DFT results

DFT-PBEsol predicts that the Ge2 Si2 Ta1 Ti1(100) surface in No. 5 (film thickness 4.3 Å) has a density of states within about 0.2 eV of the Fermi level of 0.487 states/eV per atom.

DFT-PBE predicts that the (001) surface of MoSi2-type AlAu2 in I4/mmm (17.5 Å film) (remark: doubtful) has a density of states within about 0.2 eV of the Fermi level of 0.253 states/eV per atom.

DFT-PBEsol gives the (0001) surface of HfNi3 in R-3m (19.0 Å film) a density of states within about 0.2 eV of the Fermi level of 0.249 states/eV per atom.

vdW-DF gives Se2 V1 in No. 164 a density of states within about 0.2 eV of the Fermi level of 0.984 states/eV per atom and a mean Fermi velocity of 2.226 10⁵ m/s.

DFT (r2SCAN) gives the Ag2 Pt3(001) surface in No. 12 (film thickness 9.0 Å) a density of states within about 0.2 eV of the Fermi level of 0.745 states/eV per atom.

DFT-PBEsol gives a (0001)-oriented film of Ni (ca. 12 Å thick) a density of states within about 0.2 eV of the Fermi level of 2.008 states/eV per atom, a spin polarisation near the Fermi level of -83.06 % and a largest spin moment on one atom of 0.665 μB.

PBE+D3(BJ) predicts that a sheet of MoSeTe in Pnma (3 layers) (remark: doubtful) has a density of states within about 0.2 eV of the Fermi level of 0.245 states/eV per atom.

DFT-PBEsol gives Ge1 Si1 Ti1 in No. 43 a density of states within about 0.2 eV of the Fermi level of 0.373 states/eV per atom.

DFT (r2SCAN) gives the AlB2-type ZrB2(11-20) surface in No. 191 (film thickness 7.9 Å) a density of states within about 0.2 eV of the Fermi level of 0.393 states/eV per atom.

DFT (LDA) predicts that a free-standing 2D crystal of Mo1 S1 Te1 in No. 156 (3L) (remark: doubtful) has a density of states within about 0.2 eV of the Fermi level of 0.110 states/eV per atom.

DFT-PBE gives Mo2 Nb1 W2 in No. 8 a density of states within about 0.2 eV of the Fermi level of 0.466 states/eV per atom.

DFT-PBEsol gives Hf1 Se4 Zr1 in No. 166 a density of states within about 0.2 eV of the Fermi level of 0.354 states/eV per atom.

DFT-PBEsol gives a (10-10) film of TaN (about 8 Å thick, with Nb for the outermost Ta) a density of states within about 0.2 eV of the Fermi level of 0.434 states/eV per atom.

DFT-PBEsol gives Ge2 Ni1 Pd1 in No. 31 a density of states within about 0.2 eV of the Fermi level of 0.292 states/eV per atom.

vdW-DF2 gives Al4 Ni3 in No. 12 a density of states within about 0.2 eV of the Fermi level of 0.483 states/eV per atom.

DFT (LDA) gives the (110) surface of rock-salt ZrC in Fm-3m (8.3 Å film) a density of states within about 0.2 eV of the Fermi level of 0.483 states/eV per atom.

DFT (LDA) gives the Bh CoPt(11-20) surface in No. 187 (film thickness 5.4 Å) a density of states within about 0.2 eV of the Fermi level of 1.577 states/eV per atom, a spin polarisation near the Fermi level of -67.85 % and a largest spin moment on one atom of 1.926 μB.

r2SCAN+D3(BJ) gives a (100)-oriented film of Al4 Ba1 (ca. 9 Å thick) a density of states within about 0.2 eV of the Fermi level of 0.453 states/eV per atom.

DFT-PBEsol gives a (11-20)-oriented film of Ba1 Sn5 (approximately 8 Å thick, with Pb on the outermost Sn sites) (remark: doubtful) a density of states within about 0.2 eV of the Fermi level of 0.572 states/eV per atom.

PBE+D4 gives the fcc Au(111) surface (film thickness 4.7 Å) a density of states within about 0.2 eV of the Fermi level of 0.307 states/eV per atom.

DFT (r2SCAN) gives Pd in No. 225 a density of states within about 0.2 eV of the Fermi level of 2.004 states/eV per atom and a mean Fermi velocity of 3.013 10⁵ m/s.

DFT-PBEsol predicts that the Ge1 Mn3(111) surface in No. 221 (film thickness 6.2 Å) has a density of states within about 0.2 eV of the Fermi level of 1.398 states/eV per atom, a spin polarisation near the Fermi level of -3.02 % and a largest spin moment on one atom of 2.009 μB.

DFT-PBE gives the (110) surface of Ta2VC3 in I4/mmm (6.5 Å film) a density of states within about 0.2 eV of the Fermi level of 0.524 states/eV per atom.

DFT (LDA) gives the Mg2 Zn1(001) surface in No. 12 (film thickness 14.2 Å) (remark: doubtful: the k-mesh, or the interpolation on it, may be too coarse) a density of states within about 0.2 eV of the Fermi level of 0.395 states/eV per atom.